Simulation summary

Al-for-Si substitution at plane 2, site 3 (4-fold coordinated by Si) in wide sample 6 of the a-Ti₀.₅₀Si₀.₅₀-on-Si contact; r²SCAN; excess volume introduced by the dopant 2.98 Å^3; residual energy E_res after removing the dopant 0.0010 eV; magnitude of the residual volume change ΔV_res after dopant removal 0.22 Å^3
P for Si in plane 5 (site 1, with 4 Si as neighbours) at a contact of amorphous Ti0.33Si0.67 on Si, sample 1; r²SCAN; excess volume introduced by the dopant -0.693 Å^3; residual energy E_res after removing the dopant 0.0010 eV; magnitude of the residual volume change ΔV_res after dopant removal 0.21 Å^3
B for Ge in plane 1 (site 6, with 1 Ti, 1 Ge and 2 Si as neighbours) at a contact of amorphous Ti0.50(Si,Ge)0.50 on Si0.5Ge0.5, wide sample 6; r²SCAN; excess volume introduced by the dopant -17.2 Å^3; residual energy E_res after removing the dopant 0.0026 eV; magnitude of the residual volume change ΔV_res after dopant removal 2.0 Å^3
B-for-Si substitution in layer 1 of a-Ti₀.₅₀Si₀.₅₀/Si interface sample 10 (site 1, NN: 1 Ti + 4 Si); r²SCAN; excess volume introduced by the dopant -9.45 Å^3; residual energy E_res after removing the dopant 0.00061 eV; magnitude of the residual volume change ΔV_res after dopant removal 0.15 Å^3
In_Ge defect with 5 Ti, 1 Ge and 3 Si neighbours in amorphous Ti₀.₅₀(Si,Ge)0.50 at its contact with the Si₀.₅Ge₀.₅ substrate (site 17, wide sample 3); r²SCAN; excess volume introduced by the dopant 6.41 Å^3; residual energy E_res after removing the dopant 0.00073 eV; magnitude of the residual volume change ΔV_res after dopant removal 0.14 Å^3
substitutional Ga on Si site 1 (2 Ge and 2 Si neighbors) in layer 4 of the a-Ti₀.₅₀(Si,Ge)0.50/Si₀.₅Ge₀.₅ interface (sample 17); r²SCAN; excess volume introduced by the dopant -1.14 Å^3; residual energy E_res after removing the dopant 0.00070 eV; magnitude of the residual volume change ΔV_res after dopant removal 0.45 Å^3
B_i in the film of the a-Pt₀.₅₀Si₀.₅₀/Si contact stack (site 1, coordination shell of 2 Pt, sample #3); r²SCAN; excess volume introduced by the dopant 5.87 Å^3; residual energy E_res after removing the dopant 0.39 eV; magnitude of the residual volume change ΔV_res after dopant removal 6.4 Å^3
Sb for Si in plane 1 (site 5, with 1 Ti and 4 Si as neighbours) at a contact of amorphous Ti0.50Si0.50 on Si, wide sample 6; r²SCAN; excess volume introduced by the dopant 7.89 Å^3; residual energy E_res after removing the dopant 0.0019 eV; magnitude of the residual volume change ΔV_res after dopant removal 0.15 Å^3
substitutional As on the Si site (site 5, 8 Ti and 1 Ge neighbors) in the amorphous Ti₀.₆₂(Si,Ge)0.38 contact film on Si₀.₅Ge₀.₅ (sample 1); r²SCAN; excess volume introduced by the dopant 1.26 Å^3; residual energy E_res after removing the dopant 0.00014 eV; magnitude of the residual volume change ΔV_res after dopant removal 0.090 Å^3